With r2SCAN + transition-state theory, we obtain for interstitial H in amorphous InGaZnO4 (168-atom sample no. 5) (remark: a learned potential made the glass; the activation energy is too high, to judge by measurements) a log10 D_eff [cm²/s] (T = 100 °C, E_F = CBM, trapping at q = -1) of -17.4, a log10 D_eff [cm²/s] (T = 200 °C, E_F = CBM, trapping at q = -1) of -14.1, a log10 D_eff [cm²/s] (T = 300 °C, E_F = CBM, trapping at q = -1) of -12.0 and a log10 D_eff [cm²/s] (T = 400 °C, E_F = CBM, trapping at q = -1) of -10.5.